First-principles data

Ru(chd)(CO)2 adsorbed on Ru(0001) (chd: 1,3-cyclohexadiene) was studied in optB88-vdW//rev-vdW-DF2 (remark: the same calculation in rev-vdW-DF2 missed its lab check), where its ΔEf [Ru(s), CH4(g), H2O(g), H2(g) reference] equals 6.96 eV.
Within RPBE//rev-vdW-DF2, the CCCHCHO/Cu(111) adsorption system (remark: the same calculation in rev-vdW-DF2 missed its lab check) is found to have an energy of formation from CH4(g), H2O(g) and H2(g) of 8.01 eV.
Within optB88-vdW//rev-vdW-DF2, star-C4 adsorbed on Mo(110) (star-C4: three bare carbon atoms around a fourth) (remark: the same calculation in rev-vdW-DF2 missed its lab check) is found to have a formation energy ΔEf with respect to gaseous CH4 and H2 of 5.83 eV.
Within rev-vdW-DF2, the CH2C(O)CHC(CH2)O/Co(0001) adsorption system (remark: this method missed its lab check) is found to have an energy of formation from CH4(g), H2O(g) and H2(g) of 4.86 eV.
Within RPBE//rev-vdW-DF2, Ni-terminated δ-Ni2Si(100) (axes b < a < c) with adsorbed cyclo[CH(SiI)CHCHCHCH] (remark: the same calculation in rev-vdW-DF2 missed its lab check) is found to have a formation energy referenced to gas-phase HI, SiH4, CH4 and H2 of 4.80 eV.
the NH2N/Rh(111) adsorption system was studied in r²SCAN+rVV10//rev-vdW-DF2 (remark: the same calculation in rev-vdW-DF2 missed its lab check; the slab's lower magnetic state isn't used), where its formation energy ΔEf with respect to gaseous NH3 and H2 equals 1.03 eV.
an interstitial O2 molecule in amorphous In-Ga-Zn oxide (In:Ga:Zn = 4:1:1) (for EF at the CB minimum and a reservoir of O2 gas, at the edge of a void where it settles at charge 0 as triplet O2 with a 2.49 Å O–In bond, the remaining O having zero metal coordination) was studied in HISS (remark: a learned potential made the glass; not checked against measurements, and a related check on crystals missed; without dispersion; one site in one model), where its defect formation energy, q = 0 equals 1.40 eV and its defect formation energy, q = -2 equals -0.95 eV.
the SiCl3/Ir(111) adsorption system was studied in RPBE//rev-vdW-DF2 (remark: the same calculation in rev-vdW-DF2 missed its lab check), where its energy of formation from HCl(g), SiH4(g) and H2(g) equals -2.86 eV.
Within r2SCAN, Cl_i defect in amorphous In-Ga oxide, cation ratio In:Ga = 3:1 (site optimized at q = -1 to chloride, Cl bound to In neighbors at 2.43 Å, 2.67 Å and 2.69 Å, εF at the CBM, Cl chemical potential from ½Cl2) (remark: a learned potential made the glass; not checked against measurements; one site in one model; includes a lasting rearrangement of the glass) is found to have a defect formation energy, q = -1 of 0.17 eV.
substitutional F on the O site in amorphous In-Ga-O (In:Ga = 1:1) (in place of an O atom that was bonded to Ga at 1.84 and 1.85 Å and In at 2.18 Å, Fermi level at the bottom of the conduction band, with 1/2 F2 and 1/2 O2 as references) was studied in DD-PBE0 (remark: a learned potential made the glass; not checked against measurements; one site in one model), where its defect formation energy, q = +1 equals 0.12 eV and its defect formation energy, q = -1 equals 1.21 eV.
Within RPBE//rev-vdW-DF2, CHCHCC adsorbed on Al/Rh-terminated RhAl(110) (remark: the same calculation in rev-vdW-DF2 missed its lab check) is found to have a formation energy ΔEf with respect to gaseous CH4 and H2 of 7.12 eV.
the O-site N dopant in low-density a-InGaZnO4 (4.75 g/cc) (site: O, original neighbors: Zn 1.95 Å, Zn 2.00 Å, Zn 2.05 Å, In 2.06 Å, Fermi level: CBM, reference states: ½N2 and ½O2) was studied in r2SCAN (remark: a learned potential made the glass; not checked against measurements, and a related check on crystals missed; one site in one model), where its defect formation energy, q = +1 equals 5.41 eV and its defect formation energy, q = -1 equals 4.32 eV.
substitutional Cl on the O site in amorphous In-Zn-O (In:Zn = 1:1) (site-averaged, EF at the CBM, relative to ½Cl2 and ½O2) was studied in HSE06 (remark: a learned potential made the glass; not checked against measurements; some sites trap no further electrons), where its defect formation energy, q = +1 equals 1.23 eV.
Within HSE06, F_i defect in amorphous In-Zn oxide, cation ratio In:Zn = 2:1 (mean over 5 sites with 1 In + 2 Zn around the defect's anion, Fermi level at the conduction band minimum, against ½F2) (remark: a learned potential made the glass; not checked against measurements) is found to have a defect formation energy, q = -1 of -2.79 eV.
F_i defect in amorphous In-Zn oxide, cation ratio In:Zn = 5:1 (at a site where it rests at charge -1 as a fluoride ion, with F bonded to In at 2.16 Å, In at 2.40 Å, In at 2.47 Å, In at 2.50 Å, Fermi level at the conduction band minimum, against ½F2) was studied in HSE06 (relaxed in HSE06) (remark: a learned potential made the glass; not checked against measurements; one site in one model), where its defect formation energy, q = -1 equals -2.26 eV.
Within r²SCAN+rVV10//rev-vdW-DF2, Ti(CH3CH(CH3)O)3(NH2) adsorbed on N/Ti-terminated TiN(100) (remark: the same calculation in rev-vdW-DF2 missed its lab check) is found to have a reaction energy of formation from solid titanium and the gases CH4, H2O, NH3 and H2 of -1.19 eV.